Q: What does DFT (r2SCAN) give for SrGa3Sn [Imm2]?
A: The enthalpy of formation is -0.39 eV/atom.

Q: What does DFT (r2SCAN) give for Ti5Ge4 [P41212]?
A: The volume is 16.0 Å³ per atom.

Task: estimate the DFT (r2SCAN) result for tetragonal Ag4F10Te [I4/m].
Answer: DOS at EF with SOC 0.35 per eV per atom

Q: What does r²SCAN+rVV10 give for orthorhombic S2Sb2Se [Pnma]?
A: The average QTAIM charge of Sb is 1.16 e, the average QTAIM charge of Se is -0.61 e and the average QTAIM charge of S is -0.86 e.